Simulation summary

BiMoAs [Cmc2$_{1}$]
functional: DFT (PBEsol)
lowest optical phonon at the zone centre (negative if imaginary): 61.53 cm⁻¹

Cd$_{4}$SSe$_{3}$ [Cm]
functional: DFT (PBEsol)
lowest optical phonon at the zone centre (negative if imaginary): 33.69 cm⁻¹

Ta3Nb4 [I4/mmm], -0.8% biaxial strain in the (001) plane
functional: DFT (PBEsol)
volume: 17 Å³ per atom

Sr2TaNO3 [Cmcm]
functional: hybrid DFT (HSE06)
remark: without LO-TO splitting
highest zone-center phonon: 1005 cm⁻¹